DFT results

- clean anatase TiO₂(101), O atom (bonded to H and C; donating an H bond to O) of intact adsorbed acetic acid, coverage 0.86 per nm²: HSE06 ΔSCF on r2SCAN+rVV10 geometries (remark: not checked against measurements) O 1s core-level shift with respect to the O atom bound to H and C in gaseous AcOH -1.10 eV
- non-crystalline HfO₂ on top of a single MoS₂ monolayer, O atom (bonded to 2 Hf at 1.92 to 1.96 Å with an angle of 137°; 4.7 Å from the defect's centre; 6.5 Å into the amorphous HfO2 from the other interface) at an O vacancy (charge 0; 5.1 Å into the amorphous HfO2 from the interface) in a stack: r2SCAN ΔSCF on HSE06+D3(BJ) geometries (remark: atoms' shifts narrowly missed their lab check; one small model of the interface) O 1s chemical shift relative to the same atom in the absence of the defect -0.01 eV
- amorphous Ga-Zn mixed oxide with a molar Ga-to-Zn ratio of 1:1, O atom (of those within 4 Å) whose 1s level changes most at an O vacancy holding one H (charge -1; with two electrons trapped on metals): HSE06 ΔSCF on r2SCAN geometries (remark: not checked against measurements; a learned potential made the glass; without the cell's charged background, about 0.2 eV higher per unit of positive charge; some sites may ionize in a larger cell; some sites aren't minima in HSE06; some sites include a lasting rearrangement of the glass) mean core-level binding-energy shift ΔE_B of O 1s (7 sites bonded to 1 Ga and 2 Zn, zero at the O average of the defect-free film) -0.55 eV
- Si(001)–Si₄O₅N₂ interface, O atom (bonded to 3 Si at 1.75 to 1.92 Å; 4.7 Å from the defect's centre; 0.7 Å into the amorphous Si4O5N2 from the interface) at an N vacancy (charge +1; 1.6 Å into the amorphous Si4O5N2 from the interface) in a stack: HSE06 ΔSCF (remark: atoms' shifts narrowly missed their lab check; one small model of the interface) oxygen 1s binding energy minus its average over the interior of the amorphous Si₄O₅N₂ lacking the defect 1.27 eV
- a-InGaZnO (In:Ga:Zn = 3:2:1), O atom (neighbours Ga at 1.91 Å (which has 5 O), In at 2.19 Å (6 O), In at 2.20 Å (5 O), In at 2.23 Å (5 O); 2.5 Å from the defect) at interstitial H (charge -1; as H on metal; nearest metals In at 1.8 Å, In at 2.2 Å, Zn at 2.8 Å, In at 3.2 Å and Ga at 3.4 Å): r2SCAN ΔSCF (remark: not checked against measurements; a learned potential made the glass; usually not the lowest form at this charge; without the cell's charged background, about 0.2 eV higher per unit of positive charge) oxygen 1s core-level binding energy minus its mean value in the film without defects -0.59 eV
- a-HfO₂/a-InGa₃Zn₂O₈ stack, O atom (bonded to 1 H at 0.97 Å and 2 Ga at 1.83 to 1.99 Å; bonded to the added H; 3.1 Å into the amorphous InGa3Zn2O8 from the interface) at Sn on Ga's site with added H (charge +2; 2.3 Å into the amorphous InGa3Zn2O8 from the interface) in a stack: PBEsol ΔSCF on HSE06 geometries (remark: atoms' shifts narrowly missed their lab check; one small model of the interface; includes a wider rearrangement of the stack; atoms move off their sites) O 1s chemical shift relative to the same atom in the absence of the defect 1.44 eV, O 1s binding-energy shift excluding final-state screening, vs. the same atom with no defect 0.61 eV, screening part of the defect-induced O 1s core-level shift (same atom, with vs. without the defect) 0.83 eV
- A-lanthanum sesquioxide, Y_La–Oᵢ, charge +2, on the O site with 4 La at 2.37 to 2.45 Å, atom: O with 1 O at 1.47 Å, 1 Y at 2.33 Å and 3 La at 2.48 to 3.21 Å, part of the defect: PBEsol ΔSCF on r2SCAN geometries (remark: such values missed their lab check) ΔE_B(O 1s) relative to the perfect-crystal O site average 2.98 eV
- SiO₂ on Si₀.₅Ge₀.₅(001) biaxially strained to the Si lattice constant, O atom (bonded to 2 Si at 1.63 to 1.64 Å with an angle of 134°; 4.0 Å from the defect's centre; 2.6 Å into the amorphous SiO2 from the interface) at an O vacancy (charge 0; 5.6 Å into the amorphous SiO2 from the interface) in a stack: r2SCAN ΔSCF on HSE06 geometries (remark: atoms' shifts narrowly missed their lab check; one small model of the interface; the alloy is an ordered stand-in) O 1s chemical shift relative to the same atom in the absence of the defect 0.05 eV
- glassy In₂O₃, O atom (neighbours In at 2.09 Å (which has 6 O), In at 2.09 Å (6 O), In at 2.11 Å (5 O); 3.87 Å from the defect) at an O vacancy holding one H (charge -1; as H on metal; the missing O was bonded to 3 In; nearest metals In at 1.7 Å, In at 1.9 Å, In at 2.2 Å, In at 3.3 Å and In at 3.7 Å): HSE06 ΔSCF on r2SCAN geometries (remark: not checked against measurements; a learned potential made the glass; the structure isn't a minimum in HSE06; it may ionize in a larger cell; metals trap two of the electrons, and in HSE06 such forms are almost never as stable as charge +1; without the cell's charged background, about 0.2 eV higher per unit of positive charge) oxygen 1s core-level binding energy minus its mean value in the film without defects -0.54 eV
- a-HfO₂/a-SiO₂ stack, O atom (bonded to 1 Si at 1.61 Å and 1 Hf at 2.02 Å with an angle of 149°; 3.3 Å from the defect's centre; 0.2 Å into the amorphous SiO2 from the interface) at interstitial O (charge 0; 0.3 Å into the amorphous HfO2 from the interface) in a stack: PBEsol ΔSCF on HSE06 geometries (remark: atoms' shifts narrowly missed their lab check; one small model of the interface; a lower structure may be missing; includes this model's interface dipole) oxygen 1s binding energy minus its average over the interior of the amorphous HfO₂ lacking the defect 0.25 eV, O 1s binding energy shift due to initial-state effects, relative to the line averaged over the interior of the amorphous HfO₂ before the defect is introduced -0.50 eV, screening contribution to the O 1s binding-energy shift with respect to the average inside the a-HfO₂ without the defect 0.75 eV
- a-HfO₂/a-InGaZnO₄ stack, O atom (bonded to 1 Ga at 1.86 Å and 2 Hf at 2.02 to 2.13 Å; 0.7 Å into the amorphous HfO2 from the interface) in a stack: PBEsol ΔSCF on HSE06 geometries (remark: atoms' shifts narrowly missed their lab check; one small model of the interface) O 1s BE shift (reference: mean peak position inside the amorphous HfO₂ film) 0.93 eV, initial-state shift ΔE_B of the O 1s level relative to its mean in the interior of the amorphous HfO₂ 0.80 eV, core-hole screening contribution to the O 1s shift with respect to the average line in the interior of the amorphous HfO₂ 0.13 eV
- amorphous In-Ga oxide (In:Ga = 2:1), O atom (neighbours In at 2.11 Å (which has 6 O), In at 2.13 Å (5 O), In at 2.23 Å (5 O), In at 2.25 Å (6 O)), defect-free, quenched sample 5: r2SCAN ΔSCF (remark: not checked against measurements; a learned potential made the glass) oxygen 1s core-level binding energy minus its mean value in the film without defects -0.01 eV
- a-InGaZnO (In:Ga:Zn = 5:1:3), O atom (neighbours Ga at 1.84 Å (which has 4 O), Zn at 1.94 Å (4 O), In at 2.13 Å (5 O); 2.44 Å from the defect) at an O vacancy with one H 2.4 Å away (charge -1; as H on metal; the missing O was bonded to 2 In, 1 Ga and 1 Zn; the metals nearest to the vacant site are In at 1.5 Å, In at 1.8 Å, Zn at 2.6 Å, Ga at 2.9 Å and Zn at 3.7 Å): HSE06 ΔSCF on r2SCAN geometries (remark: not checked against measurements; a learned potential made the glass; it may ionize in a larger cell; metals trap two of the electrons, and in HSE06 such forms are almost never as stable as charge +1; without the cell's charged background, about 0.2 eV higher per unit of positive charge) oxygen 1s core-level binding energy minus its mean value in the film without defects -0.38 eV
- a-Al₂O₃/a-In₃GaZn₂O₈ stack, O atom (bonded to 1 Zn at 1.96 Å, 2 In at 2.10 to 2.16 Å and 1 Ga at 2.14 Å; 5.0 Å from the defect's centre; 6.8 Å into the amorphous In3GaZn2O8 from the interface) at an O vacancy (charge +2; 6.8 Å into the amorphous In3GaZn2O8 from the interface) in a stack: HSE06 ΔSCF (remark: atoms' shifts narrowly missed their lab check; one small model of the interface; includes a wider rearrangement of the stack; an unsure alignment) O 1s chemical shift relative to the same atom in the absence of the defect 1.20 eV
- glassy Ga₂O₃, O atom (of a hydroxyl; neighbours Ga at 1.86 Å (which has 4 O), Ga at 1.95 Å (5 O); H at 1.009 Å; 1.01 Å from the defect) at an O vacancy holding two H (charge +2; as one H on metal and a hydroxyl; the missing O was bonded to 3 Ga; nearest metals Ga at 1.7 Å, Ga at 2.1 Å, Ga at 2.9 Å, Ga at 3.3 Å and Ga at 3.4 Å): HSE06 ΔSCF on r2SCAN geometries (remark: a learned potential made the glass; without the cell's charged background, about 0.2 eV higher per unit of positive charge) oxygen 1s core-level binding energy minus its mean value in the film without defects 1.43 eV
- amorphous SiO₂ on an amorphous InGaZnO₄ substrate (structural model 2), O atom (bonded to 2 Si at 1.61 to 1.62 Å with an angle of 142°; 2.9 Å from the defect's centre; 2.4 Å into the amorphous SiO2 from the interface) at an O vacancy with added Cl (charge +1; 0.4 Å into the amorphous SiO2 from the interface) in a stack: PBEsol ΔSCF on HSE06 geometries (remark: atoms' shifts narrowly missed their lab check; one small model of the interface; includes a wider rearrangement of the stack; includes this model's interface dipole) oxygen 1s binding energy minus its average over the interior of the amorphous InGaZnO₄ lacking the defect 2.16 eV, O 1s binding energy shift due to initial-state effects, relative to the line averaged over the interior of the amorphous InGaZnO₄ before the defect is introduced 0.48 eV, screening contribution to the O 1s binding-energy shift with respect to the average inside the a-InGaZnO₄ without the defect 1.68 eV